Calculated properties

ZrTiSe4 in #10 by r²SCAN+rVV10 (remark: doubtful: the gap is so narrow that the bands may be crossed or inverted) => theoretical band gap 0.05 eV
Zr4CrFe3 in #123, lattice parameters set to Ti4CrFe3 values by r²SCAN-L => theoretical band gap 0.00 eV
Sc3YN2 in P63/mmc, at 4 GPa by PBEsol => theoretical band gap 0.00 eV
Mg2NiSe4 in #74 by PBEsol+DMFT => theoretical band gap 0.00 eV
BaSrTaNbO6 in #216 by HSE06 => theoretical band gap 0.00 eV
InAlAs2 in P3m1, -1% biaxial strain in the (11-20) plane by DD-RSH-CAM => theoretical band gap 1.37 eV
GaBSb2 in #160 by r2SCAN => theoretical band gap 0.00 eV
SrPbGe2O6 in #225, uniaxial strain ∥ [111]: +1.5% by SCAN0 => theoretical band gap 2.26 eV
TaNbO5 in #6 by r2SCAN => theoretical band gap 2.14 eV
NaIn2Br3 in #71, atomic ordering with Immm symmetry by EV93 => theoretical band gap 2.16 eV
MgCdHg2Se4 in #2, biaxial ε∥ = -2.4%, (010) plane by HSE06 => theoretical band gap 1.98 eV
InAl4N2P3 in R3m, +2% biaxial strain in the (0001) plane by GW (G₀W₀@r²SCAN) => theoretical band gap 1.02 eV
C8H10N2O6 in P1, at 4.5 GPa by r²SCAN+D3(BJ) => theoretical band gap 2.35 eV
Te2O3F2 in #2, +3.6% strain along the [100] axis, no transverse cell relaxation by r2SCAN => theoretical band gap 3.87 eV
CdIn4P4S in #160, biaxial ε∥ = +2%, (0001) plane by r2SCAN => theoretical band gap 0.82 eV
La2Cu2AlGa5 in Amm2, +2.4% uniaxial strain along [001] by HISS+SOC => theoretical band gap 0.00 eV
h-BN in P63/mmc, -3.6% uniaxial strain along [1-100], other dimensions held by LDA => theoretical band gap 3.54 eV; vs expt.: unstrained BN (hexagonal, P63/mmc): band gap 6.4 eV (approximate)
C3H5N9 in #2, under biaxial strain of +3% in the (001) plane, other dimensions fixed by GW (G₀W₀@HSE06) => theoretical band gap 6.96 eV
Hg2SnSiAs4 in C2 by PBEsol => theoretical band gap 0.00 eV
C5FeO5 in C2/c by HISS => theoretical band gap 5.43 eV
NpOs2 in Fd-3m by HSE06 => theoretical band gap 0.00 eV; vs expt.: band gap 0 eV (a metal, no gap)
Sr3PtIn3Sn2 in #189, uniaxial strain ∥ [0001]: +1% by PBEsol => theoretical band gap 0.00 eV
Lu2Cu2SrPbS6 in #38, uniaxial strain ∥ [100]: +1.5% by HSE06 => theoretical band gap 2.55 eV
LiVTe2 in P63/mmc, on the lattice of LiNbTe2 by optB88-vdW => theoretical band gap 0.16 eV
LaYbH2O4 in #6, biaxial ε∥ = -0.8%, (100) plane by HSE06 (remark: 4f levels left out) => theoretical band gap 5.45 eV
Mg5Zn in #38, biaxial ε∥ = +1%, (100) plane by LDA => theoretical band gap 0.00 eV
La2AgAuO4 in #2, uniaxial strain ∥ [010]: -1% by r²SCAN-L => theoretical band gap 1.97 eV
Mg2CuGaSe4 in #82, pressurized to 6 GPa by PBE0 => theoretical band gap 3.25 eV
Rb2CdGeTe4 in #121 by GW (G₀W₀@PBEsol) => theoretical band gap 1.71 eV
Np3Te4 in #220 by HSE06 => theoretical band gap 0.00 eV
Lu2Pt3Pd3 in #47 by PBEsol => theoretical band gap 0.00 eV
Pd3Cu7 in #12, uniaxial strain ∥ [001]: +1.2% by HSE06 => theoretical band gap 0.00 eV